First-principles data

atomic H adlayer on the Si/Ti-terminated TiSi(210) surface, axes b < c < a, 10.3 H atoms/nm²
functional: rev-vdW-DF2
remark: this method missed its lab check on pure metals
average adsorption energy per H atom with respect to ½ H₂(g), negative for exothermic adsorption: -0.13 eV